Computed values

[ωB97M(2) with measured sublimation enthalpies] the reaction Mo(acac)3(g) + 3/4 (CH3)2NNH2(g) → Mo(s) + 3/4 CH3NCH2(g) + 45/8 C2H4(g) + 3 CO2(g) + 3/4 HCN(g), acac: acetylacetonate (remark: the same calculation in ωB97M-V missed its lab check): 298 K reaction enthalpy = 4.49 eV
[RPBE on rescaled r2SCAN geometries] copper (space group Fm-3m), Mg_Cu–F_Cu defect pair, separated by 1.90 Å, their lattice sites by 2.53 Å, 4 host atoms adjacent to both, 108-site supercell (remark: the same calculation in r2SCAN missed its lab check on indium's pairs in Cu and Ag): binding energy (positive for attraction) = 0.714 eV
[PBEsol ΔSCF on r2SCAN+rVV10 geometries] Ir(111), with a quarter layer of O in fcc hollows (2×2), surface Ir atom (bonded to H and 9 Ir, and to Si of the adsorbate; 1.1 Å below the adsorbate-free surface's top heavy atom; one of 2 alike) beside reacted SiH3 (split into Si (on Ir and O), OH (with O from the slab, with no bond to the surface) and 2 × H (on Ir)), coverage 0.98 per nm² (remark: its lab check passed, but had no case like this; other products may be lower): Ir 4f7/2 core-level binding energy relative to EF (calibrated against one experimental peak) = 60.63 eV, ΔEB(Ir 4f7/2) relative to the substrate line = -0.18 eV
[DFT-r2SCAN] amorphous mixed oxide of indium, gallium and zinc in the atomic proportions 1:3:6, O atom (bonded to 4 Zn; to 3 Zn without the defect; 3.35 Å from the defect) at interstitial H (charge -1; as a hydroxyl; nearest metals Zn at 2.5 Å, Ga at 2.5 Å, In at 2.6 Å, Zn at 2.6 Å and Zn at 2.9 Å) (remark: not checked against measurements; a learned potential made the glass; metals trap two of the electrons, and in HSE06 such forms are almost never as stable as charge +1; includes a lasting rearrangement of the glass; without the cell's charged background, about 0.2 eV higher per unit of positive charge; with the core hole its sign may differ): initial-state ΔBE(O 1s) vs. the O mean in the defect-free film = -0.37 eV, O 1s binding energy shift without final-state effects, relative to the same atom in the absence of the defect = -0.05 eV
[LAK on r2SCAN geometries] non-crystalline In-Ga oxide of metal composition In:Ga = 1:2, O atom (bonded to 1 In and 2 Ga; 3.44 Å from the defect) (the lower in coupling of 2 such) at an O vacancy (charge +2; the missing O was bonded to 1 In and 2 Ga; nearest metals Ga at 1.7 Å, Ga at 1.9 Å, In at 2.2 Å, In at 3.2 Å and Ga at 3.5 Å) (remark: such values missed their lab check; a learned potential made the glass): electric quadrupole coupling constant C_Q of the O-17 nucleus = 4.71 MHz
[DFT (LDA)] wurtzite BeO with Mg on 25% of the cation sites, stress-free, one quasi-random Be36Mg12O48 cell, single domain (remark: not checked against measurements): C11 = 335 GPa, C12 = 135 GPa, C13 = 123 GPa, C33 = 317 GPa, C44 = 104 GPa
[B2GP-PLYP-D3(BJ)//ωB97X-D3(BJ)] cleavage of the Ir(CO)2–SiH3 bond in gas-phase Ir(SiH3)(CO)2 (remark: not checked against measurements; includes a large, rough spin-orbit shift): dissociation energy at 0 K = 3.02 eV
[harmonic transition-state theory on r2SCAN+rVV10//rev-vdW-DF2] reaction SiHF2(a) → SiHF(a) + F(a) on IrSi(011), Si termination, b < a < c axis convention (remark: the same calculation in rev-vdW-DF2 missed its lab check on barriers; the saddle has no imaginary mode on a rigid slab; the barrier may be far too high, as the path may not begin at the reactant's lowest pose): base-10 logarithm of the forward reaction rate constant in s⁻¹ at 200 °C = 8.2, base-10 logarithm of the forward reaction rate constant in s⁻¹ at 300 °C = 9.0, base-10 logarithm of the forward reaction rate constant in s⁻¹ at 400 °C = 9.5, 300 °C reverse rate constant per site at unit coverages, log10(k/s⁻¹) = 6.7
[r2SCAN-D4//ωB97X-D3(BJ)] protonolysis reaction TiI4 + (CH3)2NNH2 → Ti(CH3N(CH3)NH)I3 + HI in the gas phase (remark: the same calculation in ωB97M-V missed its lab check on transition metals' reaction enthalpies): heat of reaction ΔH at 298 K = -7.6 kJ mol⁻¹
[PBE0-D4//rev-vdW-DF2] solid Al(C4H10NO)(tBu)2 (C4H10NO has SMILES CNCCC[O-]), molecular crystal, space group Pbcn, 8 formula units per primitive cell, hypothetical packing copied from the Ga analogue (remark: the same calculation in rev-vdW-DF2 missed its lab check on differences between like compounds): static sublimation energy without vibrational contributions = 100.9 kJ mol⁻¹, Δ_subH at 298 K (approximated by static Δ_subE − 2RT) = 95.9 kJ mol⁻¹, dispersion component (D4) of the static energy of sublimation = 90.5 kJ mol⁻¹
[scalar-relativistic MP2] an isolated pair of neutral Fe and Ir atoms, lowest electronic state found, relative to the separate atoms (remark: not checked against measurements; lacks spin-orbit coupling, which matters here; less sure, as one determinant describes the pair poorly): two-body interaction energy at 2 Å separation = -1.588 eV
[LAK on r2SCAN geometries] amorphous mixed oxide of indium, gallium and zinc in the atomic proportions 1:2:1, Ga atom (neighbours O at 1.80, 1.87 and 1.92 Å; H at 1.58 Å; nearest metal Zn at 2.93 Å; 1.58 Å from the defect) at an O vacancy holding one H (charge 0; as H on metal; the missing O was bonded to 3 In and 1 Ga; nearest metals Ga at 2.2 Å, In at 2.4 Å, In at 2.5 Å, In at 2.6 Å and Zn at 3.1 Å) (remark: not checked against measurements; a learned potential made the glass; it may ionize in a larger cell; the isotropic part lacks core polarization; this form is never the stable one in HSE06): A_iso(⁶⁹Ga) = 69.5 MHz, ⁶⁹Ga hyperfine tensor eigenvalue closest to zero = 64.0 MHz, ⁶⁹Ga hyperfine principal value (intermediate in magnitude) = 64.5 MHz, largest-magnitude principal value of the ⁶⁹Ga hyperfine tensor = 79.9 MHz
[RPBE] α-MoSi2 (space group I4/mmm) (remark: not checked against measurements): total Fermi surface area, summed over both spins = 5.55 Å⁻², vF (Fermi-surface average) = 5.96 ×10⁵ m/s, density of states at the Fermi level = 0.0815 states/(eV atom)
[HSE06 on r2SCAN geometries] non-crystalline In-Zn oxide of metal composition In:Zn = 2:1, O atom (bonded to 3 In and 1 Zn; 2.77 Å from the defect) at interstitial H (charge +1; as a hydroxyl; nearest metals Zn at 2.7 Å, In at 2.7 Å, In at 2.9 Å, Zn at 3.0 Å and In at 3.2 Å) (remark: such values missed their lab check; a learned potential made the glass): electric quadrupole coupling constant C_Q of the O-17 nucleus = 3.97 MHz
[HSE06 on r2SCAN geometries] non-crystalline InGaZnO4, O atom (bonded to 1 In, 1 Ga and 2 Zn; 2.99 Å from the defect) at an O vacancy holding two H (charge +2; as one H on metal and a hydroxyl; the missing O was bonded to 3 In and 1 Zn; nearest metals Zn at 1.7 Å, In at 2.2 Å, In at 2.3 Å, In at 2.5 Å and Zn at 3.0 Å) (remark: such values missed their lab check; a learned potential made the glass): electric quadrupole coupling constant C_Q of the O-17 nucleus = 4.11 MHz
[B3LYP-D4/C-PCM] TS2 of the aqueous GeCl3-OGeH3 + H2O reaction (Ge–O cleavage, cluster model of GeO2), 3 further explicit waters, in pure water, associative path; at this point: H transfer: Ge–O(leaving group) distance = 1.782 Å, magnitude of the imaginary frequency ν‡ = 563 cm-1
[r2SCAN+rVV10] amorphous HfO2 with 6.7 OH/nm², reaction TiCl4 → TiCl3* + Cl*, cell footprint 1.19 nm² (remark: not checked against measurements; one patch of a glass that a learned potential made; other bonds change too): reaction energy from the separated reactants to the adsorbed products = -1.83 eV
[DD-r2SCAN] anatase TiO2 (space group I41/amd), Ge on Ti's site, in its lowest form at each charge (remark: not checked against measurements): V_rel (q = +1, EF = VBM) = -0.7 Å3, relaxation volume for q = +1, EF at the CBM = -1.0 Å3
[DFT-HSE06] sinoite (disilicon dinitride oxide), H–vacancy complex (H_{i}–v_{O}), charge -2, spin 1/2, about C1 symmetry, nucleus: Si with 1 O at 1.64 Å and 3 N at 1.70 to 1.74 Å, 4.66 Å from the atom with the most spin (remark: the isotropic part lacks core polarization): Fermi-contact hyperfine coupling a for silicon-29 = -26.4 MHz, anisotropic ²⁹Si hyperfine constant b (A∥ = a + 2b) = -1.79 MHz
[binary-encounter-Bethe (BEB) theory on Hartree-Fock orbitals with an ωB97M-V threshold] gaseous GeCl3(NH2), name: aminotrichlorogermane (remark: not checked against measurements): peak electron-impact TICS = 14.0 Å², electron energy at the peak of the ionisation cross section = 72 eV
[r2SCAN+rVV10] wurtzite ZnO containing 33.3 at.% strontium relative to total cations, fully relaxed, single Zn32Sr16O48 SQS (remark: not checked against measurements; linear only in small fields): static dielectric constant perpendicular to c at fixed strain = 10.72, ε∥(0) for E ∥ c at fixed strain = 15.00
[PBEsol on HSE06 geometries] diamond cubic silicon (space group Fd-3m), Fe–Ge complex (Fe_{i}–Ge_{Si}), charge +1, spin 3/2, about Cs symmetry, nucleus: Si with 4 Si at 2.36 to 2.42 Å and 1 Fe at 2.71 Å, 2.71 Å from the atom with the most spin, mean of 2 alike (remark: the isotropic part lacks core polarization): Fermi-contact hyperfine coupling a for silicon-29 = -4.27 MHz, anisotropic ²⁹Si hyperfine constant b (A∥ = a + 2b) = -0.87 MHz
[rev-vdW-DF2] reaction TiCpCl3* → TiCl3* + (Cp)* on Al-terminated γ-TiAl(110) (remark: this method puts whole depositions too far uphill): reaction energy relative to isolated adsorbed species, without coadsorbate interactions = -0.34 eV
[r2SCAN+rVV10] polar orthorhombic (Pca21) Hf0.5Zr0.5O2 with Y on 6.25% of the cation sites and F on 3.12% of the anion sites, cell relaxed to zero stress, single Hf15Zr15Y2O62F2 SQS, all units switched together via the tetragonal structure: VTS per cation = 33.93 Å3, computed band gap Eg (at the transition state) = 4.81 eV
[PBE0-D3(BJ)/SMD//B3LYP-D4] the aqueous cleavage of the Si-O bond of SiF3-OSi(NH2)3 (a cluster model of silicon oxynitride) by water, 3 further explicit waters, in pure water, associative path (remark: this method missed its lab check): ΔG(separated reactants → reactant complex) at 25 °C = 17.6 kJ mol⁻¹, ΔG_TS1 relative to the sum of the isolated reactants (Si–O bond making, T = 25 °C) = 19.0 kJ mol⁻¹, Gibbs energy change from the separated reactants to the first intermediate (adduct) at 25 °C = 1.5 kJ mol⁻¹, free energy of the second transition state (2 hydrogen transfers) with respect to the isolated reactants at 25 °C = 3.3 kJ mol⁻¹, relative Gibbs energy of the adduct INT2 (25 °C, separated reactants as zero) = -33.2 kJ mol⁻¹, Gibbs energy ΔG of transition state 3 (hydrogen transfer step) with respect to infinitely separated reactants at 25 °C = 20.4 kJ mol⁻¹
[DFT-r2SCAN] amorphous mixed oxide of indium, gallium and zinc in the atomic proportions 2:2:1, Ga atom (bonded to 4 O at 1.82 to 1.96 Å), quenched sample no. 5, free of defects (remark: such values missed their lab check; a learned potential made the glass): ⁷¹Ga quadrupolar coupling constant C_Q = 14.8 MHz, asymmetry ηQ of the quadrupole coupling tensor = 0.42
[harmonic transition-state theory on RPBE//rev-vdW-DF2] reaction Ru(hfac)2(CO)2* → Ru(CF3C(O)CC(CF3)O)(hfac)(CO)2* + H* on Ru(0001), hfac: hexafluoroacetylacetonate (remark: the reactant is unbound in this method, so this means little): base-10 logarithm of the forward reaction rate constant in s⁻¹ at 200 °C = 1.7, base-10 logarithm of the forward reaction rate constant in s⁻¹ at 300 °C = 3.8, base-10 logarithm of the forward reaction rate constant in s⁻¹ at 400 °C = 5.2
[BEEF-vdW on rescaled rev-vdW-DF2 geometries] Nb in place of one Al atom in the top plane of the Al/Sc-terminated Al3Sc(111) surface (remark: the same calculation in rev-vdW-DF2 missed its lab check on pure metals): ΔE_sub (Nb from Nb(s), Al to Al(s)) = 1.48 eV, segregation energy ΔE_seg referenced to a like site 4.9 Å beneath the surface (negative values favour this site) = 0.33 eV
[r2SCAN-D4//ωB97X-D3(BJ)] the gas-phase ion-pair formation e⁻ + SiMe2(SiH3) → SiMe(SiH3)⁺ + CH3⁻ + e⁻ (remark: not checked against measurements): minimum energy thermochemically required for the reaction at 0 K = 10.56 eV
[DFT-HSE06] Al2O3 on 4H-SiC(0001), Al atom (bonded to 4 O at 1.81 to 2.27 Å, 2 C at 2.12 to 2.33 Å and 1 Si at 2.49 Å; 2.3 Å from the defect's centre; 0.8 Å into the amorphous Al2O3 from the interface at the C face (000-1) of 4H-SiC) at a C dangling bond (backed by three Si) (charge -1; 0.9 Å into the 4H-SiC from the interface at the C face (000-1) of 4H-SiC) in a stack (remark: one small model of the interface): ground-state Al partial charge from intrinsic atomic orbitals = 1.10 e
[rev-vdW-DF2//r2SCAN+rVV10] TiN(100) (clean surface), reaction [C2H3O2]* + Zr(NMe2)4 → NMe2* + [C2H3O2]Zr(NMe2)3* (Zr(NMe2)4 = tetrakis(dimethylamido)zirconium) at a full inhibitor layer of acetic acid (bound by AcOH → C2H3O2* + ½ H2; 5.6 per nm²), cell footprint 1.78 nm² (remark: not checked against measurements): reaction energy from the separated reactants to the adsorbed products = 0.72 eV
[r2SCAN+rVV10] bare Al(111) following hydrogen adsorption, 7.3 × 10¹⁴ cm⁻² H added, reaction H(g) → H(surface), simulation cell with a 0.83 nm² cross-section parallel to the surface (remark: this method missed its lab check; a rebuilt layer, which a real surface needn't reach): mean energy change of the reaction on going from zero to this coverage = -2.25 eV